Calculations on MnCuGa in P-62m with r2SCAN yield a nearest-neighbour Cu–Ga distance of 2.49 Å and a nearest-neighbour Mn–Cu distance of 2.61 Å.
With r2SCAN, we obtain for SrZn4 intermetallic in Cmcm a Zn–Zn nearest-neighbor distance of 2.55 Å and a nearest-neighbour Sr–Zn distance of 3.28 Å.
Calculations on Cs3Pm2BiSe6 (cesium promethium bismuth selenide) in C2/m with r2SCAN+rVV10 yield a nearest-neighbour Pm–Se distance of 2.96 Å, a nearest-neighbour Bi–Se distance of 2.97 Å and a nearest-neighbour Cs–Se distance of 3.57 Å.
With r2SCAN+rVV10, we obtain for Cl2 P2 S8 Ti1 in P21/c a nearest-neighbour P–S distance of 1.98 Å, a S–S nearest-neighbor distance of 2.05 Å and a nearest-neighbour Ti–Cl distance of 2.23 Å.
With r2SCAN+rVV10, we obtain for C2 Cl10 K1 La5 in P21/c a C–C nearest-neighbor distance of 1.47 Å, a nearest-neighbour La–C distance of 2.34 Å, a nearest-neighbour La–Cl distance of 2.84 Å and a nearest-neighbour K–Cl distance of 3.06 Å.
With r2SCAN, we obtain for Cr1 Cs1 O8 Te2 in P-3 a nearest-neighbour Te–O distance of 1.80 Å, a nearest-neighbour Cr–O distance of 1.97 Å and a nearest-neighbour Cs–O distance of 3.21 Å.
With r2SCAN+rVV10, we obtain for K2CaUSe4 in P2/m a nearest-neighbour U–Se distance of 2.80 Å, a nearest-neighbour Ca–Se distance of 2.95 Å and a nearest-neighbour K–Se distance of 3.23 Å.
With r2SCAN, we obtain for MgAl7 in Fm-3m an Al–Al nearest-neighbor distance of 2.86 Å and a nearest-neighbour Mg–Al distance of 2.86 Å.
With r2SCAN+U, we obtain for K2TlNpCl6 (potassium thallium neptunium chloride) in P21/c a nearest-neighbour Np–Cl distance of 2.75 Å, a nearest-neighbour Tl–Cl distance of 3.12 Å and a nearest-neighbour K–Cl distance of 3.14 Å.
With r2SCAN+rVV10, we obtain for C6H16FeN2O6P2 in P-1 a nearest-neighbour H–O distance of 0.98 Å, a nearest-neighbour H–C distance of 1.09 Å, a nearest-neighbour N–O distance of 1.18 Å, a nearest-neighbour N–Fe distance of 1.63 Å and a nearest-neighbour C–P distance of 1.84 Å.
With r2SCAN, we obtain for Ni3CrSe2S2 in Cmm2 a nearest-neighbour Cr–S distance of 2.16 Å, a nearest-neighbour Ni–S distance of 2.19 Å and a nearest-neighbour Cr–Se distance of 2.30 Å.
Calculations on La9MgIn2 intermetallic in P4/mmm with r2SCAN yield a La–La nearest-neighbor distance of 3.52 Å, a nearest-neighbour La–In distance of 3.58 Å and a nearest-neighbour La–Mg distance of 3.62 Å.